Simulation summary

compound & space group & case & method & remark & result \\
\hline
α-quartz silica & No. 154 & B–P defect pair (B$_\text{Si}$–P$_\text{Si}$), total magnetic moment 1 μB for q = -1 and 0 μB for q = -2, metastable configuration at q = -1 & hybrid DFT (HSE06) & one charge is never the lowest (negative U); the pair isn't bound at some charges; one vibration describes it poorly; such barriers missed their lab check, and real ones can be far lower & classical activation energy for electron capture at charge -1, from the CC diagram 0.17 eV; Marcus-theory energy barrier to electron capture, initial charge -1 0.07 eV; Marcus-theory energy barrier to hole capture, initial charge -2 0.76 eV \\
gas-phase reaction YCl3(NCMe) → YCl3 + MeCN & - & NCMe: acetonitrile & a collision-limit estimate on ωB97M(2)//PBE0-D3(BJ) & not checked against measurements & upper-limit estimate of log10(k$_∞$ / s⁻¹) at T = 200 °C 2.5 \\
O vacancy decorated with 2 H atoms in the interfacial region of orthorhombic Hf$_{0.5}$Zr$_{0.5}$O$_2$(100) on amorphous SiO$_2$ & - & 3.0 Å from interface 1, on the orthorhombic Hf$_{0.5}$Zr$_{0.5}$O$_2$ side & hybrid DFT (HSE06) & one site in one model; a nearby site is lower; a lower state of another sort isn't counted; the passivant doesn't stay bonded at the defect; its depth differs with its charge; not checked against measurements & passivation energy E$_{pass}$ (H$_2$-molecule reference, negative = exothermic) at midgap Fermi level of orthorhombic Hf$_{0.5}$Zr$_{0.5}$O$_2$ -0.02 eV \\
O vacancy with added H and OH near the interface of GeO2 on Ge(001) & - & distance from interface 1 into the amorphous GeO$_2$: 0.4 Å & hybrid DFT (HSE06) & one site in one model & M$_{tot}$ (spin) for charge state +1 1 μ_B; largest Hirshfeld-projected spin on any one atom, an Ge atom, charge state +1 0.45 μ_B \\
amorphous indium zinc oxide with an atomic In:Zn ratio of 1:1 & - & 16 non-hydroxyl O atoms (those within 4 Å of the defect) at an O vacancy holding two H (charge +2; as one H on metal and a hydroxyl; the missing O was bonded to 3 In; nearest metals In at 1.9 Å, In at 2.3 Å, In at 2.7 Å, Zn at 3.3 Å and Zn at 3.4 Å) & DFT (r2SCAN) & not checked against measurements; a learned potential made the glass; includes a lasting rearrangement of the glass; without the cell's charged background, about 0.2 eV higher per unit of positive charge & mean O 1s ΔBE (initial state, same atoms, defective minus defect-free) 0.04 eV \\
amorphous Al$_2$O$_3$ film on amorphous In$_3$GaZn$_2$O$_8$ & - & O atom (bonded to 1 Zn at 1.84 Å, 1 Ga at 1.86 Å and 1 In at 2.17 Å; 3.8 Å from the defect's centre; 1.8 Å into the amorphous In3GaZn2O8 from the interface) at an In vacancy with added 2 H (charge -1; 2.0 Å into the amorphous In3GaZn2O8 from the interface) in a stack & HSE06 ΔSCF & atoms' shifts narrowly missed their lab check; one small model of the interface & O 1s binding energy shift with respect to the same atom without the defect -0.25 eV \\
third intermediate in the aqueous cleavage of the Ge-N bond of Ge(OH)3-NHGeH3 (a cluster model of germanium oxynitride) by H2O2 (keeping its O-O bond) & - & 3 further explicit waters, etchant at 1 mol/L, associative path; at this point: adduct & B3LYP-D4/C-PCM & - & distance between the central Ge and the leaving N 2.033 Å \\
CH$_3$CH$_2$OH* → CH$_3$CH$_2$O* + H* on Ru(0001) at a TMM precoverage of 2.9 nm⁻² & - & 1.02 nm² cell, tmm: trimethylenemethane & rev-vdW-DF2 & this method missed its lab check on clean surfaces' barriers & forward barrier E$_a$,fwd, referenced to the adsorbed reactant 0.73 eV; reverse activation barrier from the separately adsorbed products 1.16 eV; transition-state energy referenced to the vapour-phase reactant 0.41 eV \\
clean Si(111)(2×2), adatom–rest-atom model & - & C atom (in CH3; bonded to 3 H, and to Si of the surface) of reacted AlMe2Cl (split into CH3AlCl (on Si) and CH3 (on Si)), θ = 0.65 nm⁻² & PBEsol ΔSCF on r²SCAN+rVV10 geometries & its lab check passed, but had no case like this; the real surface's full reconstruction is left out; other products may be lower & C 1s BE (vs. E$_{vac}$ of the adsorbate-free surface, one-point calibration to experiment) 289.00 eV \\
gas-phase ligand exchange Al(CH3CH(CH3)O)(CH3)2 + SiCl(CH3)3 → Al(CH3)2Cl + Si(CH3)3(OCH(CH3)2) & - & - & transition-state theory with Eckart tunneling on ωB97M-V//ωB97X-D3(BJ) & not checked against measurements; overstated, as the saddle lies below the reactants & common logarithm of the limiting high-pressure reaction probability per collision at 100 °C -5.9; common logarithm of the limiting high-pressure reaction probability per collision at 200 °C -6.3; common logarithm of the limiting high-pressure reaction probability per collision at 300 °C -6.4; common logarithm of the limiting high-pressure reaction probability per collision at 400 °C -6.6 \\
amorphous In-Ga-Zn oxide (In:Ga:Zn = 1:4:1) & - & Ga atom (with a share of the trapped electrons; neighbours O at 1.88, 1.89 and 1.97 Å; nearest metal Zn at 2.33 Å; 3.94 Å from the defect) at interstitial H (charge -1; as a hydroxyl; nearest metals Zn at 2.4 Å, Ga at 2.5 Å, Zn at 2.6 Å, Ga at 2.6 Å and In at 3.1 Å) & DFT (r2SCAN) & a learned potential made the glass; metals trap two of the electrons, and in HSE06 such forms are almost never as stable as charge +1; includes a lasting rearrangement of the glass & increase in s-electron count within the atomic sphere relative to the same atom without the defect 0.15 \\
RhAl & Pm-3m & W migration by the vacancy mechanism, on Al's site, paired with a vacancy of Al & RPBE on r²SCAN geometries & the same calculation in r2SCAN missed its lab check & diffusion activation energy at constant vacancy concentration 3.00 eV \\
perfect crystal of bcc Mo & - & uniaxial extension normal to (110), 0 K, transverse dimensions held constant, no shearing, minimal periodic cell forbids slip, + = tension & DFT (PBEsol) & - & normal stress at 18% strain 42.4 GPa; normal stress at 21% strain 44.8 GPa; normal stress at 24% strain 46.1 GPa; normal stress at 27% strain 46.7 GPa; normal stress at 28.5% strain 46.7 GPa; normal stress at 29.25% strain 46.7 GPa \\
unmodified platinum (111) & - & ordered monolayer of the amine C10H6F17N (R-NH2 → RNH2*, R = 1H,1H,2H,2H-perfluorodecyl), 1-molecule cell, 2.5 molecules/nm² & rev-vdW-DF2 & not checked against measurements & energy change per molecule on reaction of the gas with the uncoated surface (negative if energy is released) -2.01 eV; area-normalised energy of reaction between the uncoated substrate and the vapour (negative when exothermic) -5.0 eV/nm²; WF of the uncoated surface 5.99 eV \\
aq. H$_2$O$_2$ oxidation of In(OH)$_2$(H$_2$O)-PH$_2$ (In-P bond, InP cluster model) & - & cluster-continuum, 1 added explicit waters, etchant at 1 M, stepwise oxidative path & r²SCAN-D4/SMD//B3LYP-D4 & this method missed its lab check; the change with temperature is unreliable; the metal has fewer neighbors than in many solids, so may react far more easily than its film; the metal may hold too few waters; ωB97M-V's barriers on metals are below measured ones & log10 of the Eyring rate constant per bond (s⁻¹) at 80 °C and 1 M etchant 2.5 \\
the aqueous oxidation of the Si-Ge bond of Si(OH)2F-GeH3 (a cluster model of SiGe) by peracetic acid & - & 3 further explicit waters, etchant at 1 mol/L, multistep oxidation & r²SCAN-D4/SMD//B3LYP-D4 & this method missed its lab check & free energy of the pre-reaction complex with respect to the isolated reactants at 25 °C 14.6 kJ/mol; Gibbs energy of activation for TS1 measured from the separated reactants (Si-O formation and H transfer, 25 °C) 40.3 kJ/mol; ΔG of the adduct intermediate with respect to the separate reactants at 25 °C 31.5 kJ/mol; ΔG(TS2) vs. separated reactants (Ge–O forming, Si–Ge and O–O breaking, H transfer, 25 °C) 22.1 kJ/mol; relative Gibbs energy of the post-reaction complex (25 °C, separated reactants as zero) -451.7 kJ/mol \\